compound & space group & method & result \\
\hline
YCa5 & No. 8 & r2SCAN & maximum sphere-projected spin moment 0.37 Bohr magnetons \\
Ag7Te5 & No. 12 & r2SCAN+rVV10 & electron occupation of the 4d subshell per silver atom 9.9; occupied Ag 4d band centre relative to EF -4.37 eV; electron occupation of the 5s subshell per tellurium atom 1.9; occupied Te 5s band centre relative to EF -11.44 eV; electron occupation of the 5p subshell per tellurium atom 4.6; occupied Te 5p band centre relative to EF -2.90 eV \\
Zn5CuZr & No. 123 & r2SCAN & shortest Cu–Zn bond length 2.45 angstrom; shortest Zn–Zn distance 2.64 angstrom; shortest Zr–Zn bond length 2.81 angstrom \\
MnCuAg2F8 & No. 119 & HSE06 & largest sphere-integrated Mn moment magnitude 3.25 Bohr magnetons \\